Computed values

InCd2LiTe2Se2 (Fmm2)
functional: DFT (PBEsol)
electron band mass: 0.12 m₀